First-principles data

r2SCAN meta-GGA gives a regular C-C bond with added NH near the interface of SiO2 on the polar faces of 4H-SiC (model 4) (1.1 Å into the 4H-SiC from interface 1, the Si face, (0001), of 4H-SiC against SiO2) (remark: one site in one model; a lower structure may be missing; the defect moves or rebonds away from this site; its depth differs with its charge; the same calculation in HSE06 missed its lab check) a (+1/0) charge transition level above the VBM of 4H-SiC of 0.33 eV.